Within HSE, Hg_S[0] (site 1 of 5) in ordered Cd0.2Hg0.6Zn0.2S in #8 (30-atom simulation cell) is found to have a calculated maximum gap around the Fermi energy of 0.807 eV, a calculated HOMO-LUMO gap of 0.000 eV and a largest atomic spin magnetic moment of 0.000 Bohr magnetons. SnGeS2Se2 in P222 was studied in LDA, where its mean atomic volume equals 26.1 Å³ per atom. The (110) surface of MnGa2O4 in C2/m (5.7 Å film) was studied in r²SCAN (remark: not the ground state), where its ionization energy equals 4.66 eV. P_B (site 1 of 4) in Fe5NiB6 in #38 (1-in-18 replacement) was studied in GGA-PBEsol, where its substitutional energy equals 0.61 eV. Within GGA-PBEsol, Ru5Co7 in #187 (remark: doubtful) is found to have an elastic tensor component C13 of 148.1 GPa, an elastic tensor component C33 of 490.0 GPa, an elastic tensor component C44 of 124.3 GPa, a largest atomic spin magnetic moment of 1.684 Bohr magnetons and a Poisson's ratio (Voigt–Reuss–Hill average) of 0.275. Vac_K[0] (9-fold site) in KAs in #19 (K-rich environment, 32 atoms per supercell) was studied in GGA-PBEsol, where its E_form equals 1.57 eV. Within TM, Au_Zn in zincblende zinc polonide (1-in-16 replacement) (remark: doubtful: it includes the strain energy of another functional's geometry) is found to have a substitutional energy of 1.14 eV. Within optPBE-vdW, Vac_Co[0] in FeRh2Co in #119 (32-site supercell, all Δμ = 0 relative to the elemental phases) (remark: doubtful: it includes the strain energy of another functional's geometry) is found to have an E_form of 1.26 eV.